[TASK] H_i near the interfaces of Hf0.5Zr0.5O2 with a SiO2 interlayer on Si(001), 1.7 Å into amorphous SiO2 from interface 2, the first SiO2/Hf0.5Zr0.5O2 interface, bonded to 1 O at charge +1 and to 2 Hf at charge -1 (remark: one site in one model; one charge is only metastable; the same calculation in HSE06 missed its lab check): thermodynamic charge-state transition energy (+1/0) from the top of the silicon valence band = 2.73 eV
[RPBE//rev-vdW-DF2] the reaction N2O* → NO* + N* on Ir(111) precovered with 1.9 (Cp) per nm², 1.61 nm² cell (remark: the layer rearranges into a lower form than its reference; the layer has a lower arrangement that the search missed; the barrier may be too high, as the path starts above the reactants' lowest state; counts from the reactant's rearranged layer; the top may be too high, as its layer is in a higher form than the reactant's; the reactant is unbound in this method, so this means little): activation energy (Ea) relative to the adsorbed reactant state = 0.42 eV
[HISS] Si(001) surface covered with SiO2, Si dangling bond (backed by three Si, a centre of the Pb family) near the interface, 0.9 Å into the Si from interface 1, total charge 0, reaction: Si-F + H2O → Si-OH + HF (remark: one path at one site in one model; the products have a lower arrangement; not checked against measurements): energy of the transition state relative to the final state = 0.92 eV
[HISS] zinc-blende gallium arsenide, vacancy-C pair (V_As–C_As), spin magnetic moments of 0 and 1 μB in charge states 0 and -1, respectively, metastable in charge state 0 (remark: one charge is never the lowest (negative U); such values missed their lab check): full width at half maximum of the emission band at 0 K for hole capture at charge -1 = 0.16 eV
[HSE06] interstitial F near the interface of amorphous HfO2 on amorphous In3GaZn2O8, 0.6 Å into the amorphous HfO2 from interface 2, bonded to 1 Hf at charge +1, bonded to 2 Hf at charge -1 (remark: one site in one model; shallow levels aren't counted; includes a wider rearrangement of the stack): stable charge state q at EF = EV (amorphous In3GaZn2O8) = 1 e, q(EF = E_CBM), a-In3GaZn2O8 = -1 e
[r2SCAN+rVV10//rev-vdW-DF2] step NH3* + I* → NH2* + HI* on Mo(110) with a preadsorbed I coverage of 6.2 nm⁻², 1.12 nm² of surface per periodic cell (remark: the same calculation in rev-vdW-DF2 missed its lab check on clean surfaces' barriers; the barrier may be too high, as the path starts above the reactants' lowest state): ΔE‡ from the separately adsorbed reactants = 2.01 eV, reverse activation barrier from the separately adsorbed products = 0.31 eV
[r2SCAN on HSE06 geometries] monoclinic zirconia, Ti-F pair (Ti_Zr–F_O), charge -1, spin 1, on the O site with 3 Zr at a mean 2.09 Å, about C1 symmetry, nucleus: O with 3 Zr at 2.12 to 2.20 Å and 1 Ti at 2.29 Å, 2.29 Å from the atom with the most spin (remark: the sign means little, as η is near 1): ¹⁷O quadrupole coupling constant = -0.83 MHz
[binary-encounter-Bethe (BEB) theory on G0W0 levels//ωB97X-D3(BJ)] gaseous Fe(CO)4(PH3), name: tetracarbonyl(phosphine)iron (remark: not checked against measurements): total electron-impact ionization cross section Q_ion(50 eV) = 18.2 Å², total electron-impact ionization cross section Q_ion(70 eV) = 20.1 Å², total electron-impact ionization cross section Q_ion(100 eV) = 20.5 Å², total electron-impact ionization cross section Q_ion(200 eV) = 17.6 Å², total electron-impact ionization cross section Q_ion(500 eV) = 11.1 Å², total electron-impact ionization cross section Q_ion(1000 eV) = 6.91 Å²
[RPBE on r2SCAN geometries] ZrB2 (P6/mmm), Re migration by the vacancy mechanism, on Zr's site, paired with a vacancy of Zr (remark: not checked against measurements; may not be converged with the cell's size): impurity–vacancy binding energy (positive if attractive) = 0.80 eV
[r2SCAN ΔSCF on r2SCAN+rVV10 geometries] Ge(100)-(2×1):H with H–Ge–Ge–H dimers, surface Ge atom (bonded to 3 Ge, and to Al of the adsorbate; 0.1 Å above the adsorbate-free surface's top heavy atom) beside the adsorbed product of the step Ge-H* + AlMe3 → Ge-AlMe2* + CH4, surface coverage 0.78 nm⁻² (remark: its lab check passed, but had no case like this; a 3p hole stands in for the 3d one; the product may have lower forms): Ge 3d5/2 BE (vs. E_vac of the adsorbate-free surface, one-point calibration to experiment) = 33.40 eV, ΔBE(Ge 3d5/2) vs. the substrate peak = -0.25 eV, Ge 3d5/2 XPS shift due to initial-state effects, measured from the substrate's own peak = -0.32 eV, Ge 3d5/2 core-level shift from the substrate line (final-state part only) = 0.07 eV
[RPBE//r2SCAN+rVV10] clean Nb(110) surface after uptake of 19.6 H atoms/nm², removal of one surface atom as Nb(g), simulation cell with a 0.92 nm² cross-section parallel to the surface (remark: not checked against measurements; an upper bound): removal energy at the easiest site found, with any ligands taken from the surface = 7.81 eV
[LAK on r2SCAN geometries] a-Ga-Zn-O (cation ratio Ga:Zn = 5:1), O atom (bonded to 1 Ga and 2 Zn; 3.05 Å from the defect) at interstitial H (charge +1; as a hydroxyl; nearest metals Ga at 2.3 Å, Ga at 2.5 Å, Zn at 2.6 Å, Ga at 2.6 Å and Zn at 3.1 Å) (remark: such values missed their lab check; a learned potential made the glass): ¹⁷O quadrupole coupling constant (C_Q) = 5.63 MHz
[HISS + transition-state theory with r2SCAN prefactors] vacant O site in amorphous In–Ti oxide (In:Ti = 5:1), site-averaged value (remark: a learned potential made the glass; not checked against measurements): log10 rate constant (s⁻¹) at 100 °C for the lowest-barrier vacancy migration step, q = +2 = 5.0, log10 rate constant (s⁻¹) at 250 °C for the lowest-barrier vacancy migration step, q = +2 = 7.2
[optB86b-vdW on r2SCAN geometries] ditungsten carbide (P-31m), Os impurity, element-rich limits at μi = μi(pure element) or where a vacancy formation energy reaches zero, other compounds neglected (remark: the same calculation in r2SCAN missed its lab check): equilibrium activation energy Q for diffusion via W vacancies in the W-rich limit, measured from its lowest-energy site = 4.13 eV, activation energy for W-vacancy-mediated diffusion at equilibrium under C-rich conditions, referenced to the most stable site = 4.05 eV
[r²SCAN] Fd-3m silicon host with zinc impurities at 3.12% occupancy of the Si site (1.5×10²¹ cm⁻³), periodically doped with neutral impurities, r2SCAN cell parameters from before doping, excluding SOC (remark: not checked against measurements; the band is ill-defined at some k-points; the mass is rough, as the band is strongly mixed): v_doped/v_undoped (band velocity at the Fermi surface, supercell folding corrected) = 0.94
[ωB97M-V//r2SCAN+rVV10] CH4 on the clean TiO2-terminated tetragonal SrTiO3(001) surface, not dissociated, surface concentration 0.83E14 cm-2 (remark: the real surface's reconstruction is left out): E_slab+ads − E_slab − E_ads,free = -0.26 eV
[RPBE ΔSCF on r2SCAN+rVV10 geometries] bare NiSi(010), in the setting Pnma, whose b is the shortest axis, I atom (bonded to Ti, and to Si of the surface) of intact adsorbed TiI4, coverage 0.89 per nm² (remark: its lab check passed, but had no case like this; the thin slab distorts; the surface is metastable, as it has a lower form; partly dissociated, with a bond stretched by over 18%; at best metastable, as a reacted form is lower): BE(I 3d5/2) relative to the Fermi edge with single-line experimental calibration = 619.27 eV
[HSE06] Ni_ads on free-standing monolayer puckered GeSe (remark: the same atoms are lower as another defect; such values missed their lab check): donor level (0/1+) above Ev = 0.54 eV, donor level (0/1+) below Ec = 1.37 eV, absolute (+1/0) transition level (vacuum level = 0) = -4.57 eV, acceptor level (1−/0) above Ev = 1.03 eV, acceptor level (1−/0) below Ec = 0.88 eV, absolute (0/-1) transition level (vacuum level = 0) = -4.08 eV
[r2SCAN+rVV10] hydroxylated α-quartz SiO2(0001) (9.7 geminal silanols/nm²), etch step (*O)SiF3 + PF3(g) → *OPF2 + SiF4(g) (PF3 breaking the last Si-O back bond; once the site has reacted with 1 HF), computational cell spanning 1.44 nm² in the surface plane: highest occupied orbital energy of the initial slab on the absolute vacuum scale = -8.18 eV, E_LUMO − E_vac of the slab before reaction = -1.92 eV, position of the slab's highest occupied electronic level after the step and loss of any gaseous product (vacuum level set to zero) = -7.51 eV, lowest unoccupied energy level of the slab relative to vacuum after the reaction step and removal of any gaseous product = -1.50 eV
[r2SCAN+rVV10] short-circuited metal-ferroelectric-metal capacitor with (001)-oriented Pca21 Hf0.5Zr0.5O2 and RuAl(110) electrodes, 8 cation planes thick, ordered alloy, CsCl-type RuAl strained to fit the film, abrupt single-domain model, polarization counted from cubic fluorite, with 1/2 O removed and 1/2 F added for each outermost cation at its top interface, polarized away from the top interface, planes counted from the interface that the polarization points away from (remark: not checked against measurements): layer-resolved out-of-plane cation–anion polar shift (cation layer 2) = 0.28 Å, layer-resolved out-of-plane cation–anion polar shift (cation layer 3) = 0.30 Å, layer-resolved out-of-plane cation–anion polar shift (cation layer 4) = 0.30 Å, layer-resolved out-of-plane cation–anion polar shift (cation layer 5) = 0.30 Å, layer-resolved out-of-plane cation–anion polar shift (cation layer 6) = 0.30 Å, layer-resolved out-of-plane cation–anion polar shift (cation layer 7) = 0.31 Å
[rev-vdW-DF2//r2SCAN+rVV10] amorphous form of ZrF4, reaction Zr* + 4 F* + SiI4(g) → Zr vacancy + ZrF3I(g) + SiFI3(g) at a top Zr atom (originally bonded to 6 F), simulation cell with a 1.39 nm² cross-section parallel to the surface (remark: r2SCAN+rVV10 missed its lab check on which materials etch; one site of one small amorphous model): overall reaction energy per atom removed = 2.26 eV
[r²SCAN] monoclinic HfO2(010) between Mo(110) electrodes with 5.6 more O per nm², O atom (bonded to 2 Hf at 2.02 to 2.06 Å and 1 Mg at 2.06 Å; bonded to the added Mg; 4.5 Å into the monoclinic HfO2(010) from the electrode's outer plane) at Mg on Hf's site (3.2 Å into the monoclinic HfO2(010) from the electrode's outer plane) in a stack (remark: one small model of the interface): ground-state atoms-in-molecules (AIM) charge on O = -1.39 e, number of electrons gained by the core-ionized atom in bands within ~1 eV of EF = 0.00
[r2SCAN-D4//rev-vdW-DF2] solid Zr(C7H15N2O)4 (C7H15N2O has SMILES CCN(C)C([O-])=NC(C)C), molecular crystal, space group P21/c, Z = 4 in the primitive cell, hypothetical structure based on the Hf analogue (remark: the same calculation in rev-vdW-DF2 missed its lab check on differences between like compounds): energy of sublimation in the static-lattice approximation = 157.0 kJ mol⁻¹, molar enthalpy of sublimation at T = 298 K, taken as the electronic sublimation energy minus 2RT = 152.1 kJ mol⁻¹, change in D4 dispersion energy on sublimation (static, gas minus crystal) = 109.9 kJ mol⁻¹
[PBEsol] Si(110) surface with all other sites capped by H, band of the Si-H stretch of SiH bonded to Ge and two Si (one mode per cell) beside the reacting site before the step SiH3CH3(g) → SiH2CH3* + H* (at two bonded surface atoms (bare Ge and bare Ge)), cell covering 1.3 square nanometres: mean length of the bonds involved in the stretch = 1.513 Å
[DD-RSH-CAM] cubic lanthanum oxide, In-on-La substitution (In_La), substitutional site 8a, coordination number 6 with O ligands, mean bond length at the site 2.45 Å: lowest stable charge state q = -2 e
[r²SCAN] added nitrogen atom in amorphous Mo2C, cell average, transition state limiting the easiest long-range path (remark: a learned potential made the glass): minimum N–host separation = 1.91 Å, CN of N = 3.7
[DD-RSH-CAM] wurtzite beryllium oxide (P6_3mc), Ce-on-Be substitution (Ce_Be): nearest-neighbour Ce–O distance, charge state -1 = 2.20 Å, off-center displacement of Ce (charge state -1) = 0.22 Å, nearest-neighbour Ce–O distance, charge state -2 = 2.19 Å, off-center displacement of Ce (charge state -2) = 0.36 Å, nearest-neighbour Ce–O distance, charge state -3 = 2.20 Å, off-center displacement of Ce (charge state -3) = 0.36 Å
[r²SCAN] a-In-Zn-O (cation ratio In:Zn = 2:1), O atom (neighbours In at 2.08 Å (which has 4 O), In at 2.22 Å (6 O), In at 2.25 Å (6 O), In at 2.31 Å (5 O)), pristine, quenched model 8 (remark: not checked against measurements; a learned potential made the glass): O 1s BE shift (initial state only) vs. mean O BE of the defect-free film = 0.25 eV
[r2SCAN+rVV10] amorphous SiO_x network with stoichiometry x = 1.75 (represented by Si40O70), reaction Si-Si + NH3 → Si-NH2 + H-Si of one molecule with one Si-Si bond, selected typical bond: 2.32 Å, target Si coordination: 3 O and 1 Si, leaving Si coordination: 2 O and 2 Si, angles to the bond at the leaving atom: 106°, 106°, 117° (remark: this method missed its lab check on reaction energies; the glass is a bond-switching model; other bonds change too): reaction energy ΔE referenced to the isolated molecule and the bare glass, negative if favorable = 0.11 eV
[HSE06] fluorine interstitial defect in amorphous In-Ga-Zn oxide of metal composition In:Ga:Zn = 1:1:4, site where it relaxes to a fluoride ion in the -1 charge state, d(F–Zn) = 2.12 Å, d(F–In) = 2.20, 2.45 Å, EF = EC, μ_F = ½E(F2) (remark: a learned potential made the glass; not checked against measurements; one site in one model): energy of formation for charge state -1 = -3.53 eV
[r2SCAN+rVV10] porous organosilicate glass (SiCOH) with two methyl groups to three Si (modelled as Si27C18O45H54), reaction Si-CH3 + CH3OH → Si-OCH3 + CH4 of one molecule with one Si-CH3 bond, at one 1.84 Å bond picked for a low transition state, with the attacked Si bonded to 3 O and 1 C, and the leaving C to 3 H and 1 Si at angles of 110°, 111° and 111° to the bond, with the molecule beside it, before it reacts (remark: the glass is a bond-switching model): distance between the attacked Si and the leaving C = 1.84 Å, Si–O_mol distance at the attacked Si = 5.10 Å, internuclear distance r from the transferred H to the O of the attacking molecule = 0.97 Å, separation between the departing carbon and the hydrogen being transferred = 4.21 Å
[r2SCAN-D4/SMD//B3LYP-D4] aqueous cleavage of the Si-O bond of Si(OH)3-OAs(OH)2 (a cluster model of arsenic-doped oxide) by F⁻ with NH4⁺, reactants plus 3 explicit H2O, preformed etchant complex conc. 1 M, associative mechanism (remark: this method missed its lab check; the change with temperature is unreliable): log10 of the pseudo-first-order Eyring rate constant per bond in s⁻¹ at 80 °C and 1 mol/L preassociated etchant = 5.7